First-principles data

surface reaction SiH4* + F* → SiH3* + HF* on an Si/Ti-terminated C54-TiSi2(131) slab in the a < b < c axis setting
functional: rev-vdW-DF2
remark: this method missed its lab check; a lower path, on which other bonds change too, may exist
activation barrier from the separately adsorbed reactants: 1.87 eV

Ta(110) slab, initially bare, with O surface coverage of 1.1 atoms per square nanometre, reaction H2O(g) → O(surface) + H2(g), 0.92 nm² cell
functional: rev-vdW-DF2//r2SCAN+rVV10
remark: r2SCAN+rVV10 missed its lab check
mean reaction energy (from zero up to this coverage): -2.61 eV